First-principles data

Crystal  Space group  Case  Method  Remark  Result  experimental value
BaSiN2  I-42d  -  PBEsol  -  hole effective mass (harmonic mean over directions) 0.752 m_e; G_VRH 45.02 GPa; modulus of elasticity (Hill average) 122.0 GPa; elastic modulus C11 266.1 GPa; elastic modulus C12 72.09 GPa  -
tetragonal Ga2S3  I4_1md, #109  -1% [001] uniaxial strain  mTASK  -  hole effective mass (harmonic mean over directions) 0.775 m_e  -
orthorhombic HgBe2Te3  Imm2, #44  -  r2SCAN  -  hole effective mass (harmonic mean over directions) 0.316 m_e; G_VRH 29.40 GPa; modulus of elasticity (Hill average) 74.28 GPa; VRH Poisson's ratio 0.263; vL (polycrystal) 3.800 km/s  -
monoclinic Al2TeSe4  C2/m, #12  same cell size and shape as Ga2TeSe4  r2SCAN+D3(BJ)  -  hole effective mass (harmonic mean over directions) 0.691 m_e  -
SiS2  I4/mcm  -  PBEsol+D3(BJ)+SOC  -  hole effective mass (harmonic mean over directions) 2.136 m_e  -
Hf2ZrTiO8  Pm  +3% uniaxial strain along [001], other dimensions held  PBEsol  -  hole effective mass (harmonic mean over directions) 2.902 m_e; E(ε) − E(0) 7.083 meV atom⁻¹; uniaxial tensile stress (negative in compression) 4.103 GPa  -
rhombohedral Cu3AuS2  R32, #155  -  r2SCAN  -  hole effective mass (harmonic mean over directions) 1.379 m_e  -
tetragonal Ca4Sn3O10  I4/mmm, #139  -  PBEsol  -  hole effective mass (harmonic mean over directions) 1.145 m_e  -
chalcopyrite CuAlTe2  -  -1.5% isotropic strain within the (001) plane  r2SCAN  -  hole effective mass (harmonic mean over directions) 0.296 m_e; E(ε) − E(0) 2.989 meV atom⁻¹; ⟨σ∥⟩ (tension positive) -1.212 GPa  -
monoclinic Sc2GeO5  C2/c, #15  +2% strain along [010], no Poisson relaxation  r2SCAN+rVV10  doubtful  hole effective mass (harmonic mean over directions) 2.795 m_e  -
BaPbHgO2Cl2  Cm  -  HLE17  -  hole effective mass (harmonic mean over directions) 2.731 m_e  -
triclinic C5H5N3S  P-1, #2  -  LDA  doubtful  hole effective mass (harmonic mean over directions) 3.164 m_e  -
tetragonal CSe2  P4_2/mnm, #136  under an applied pressure of 2 GPa  mBJ  doubtful  hole effective mass (harmonic mean over directions) 0.655 m_e  -
anatase (TiO2)  -  under +0.75% shear between [001] and [110]  r2SCAN  doubtful  hole effective mass (harmonic mean over directions) 1.471 m_e  unstrained TiO2 (anatase, I41/amd): hole mass = 0.8 m_e (298 K)
orthorhombic SrAsP  Pna2_1, #33  -  PBEsol  -  hole effective mass (harmonic mean over directions) 1.038 m_e  -
tetragonal NaAu3ZrTe4  P-42m, #111  -  mTASK  -  hole effective mass (harmonic mean over directions) 0.532 m_e  -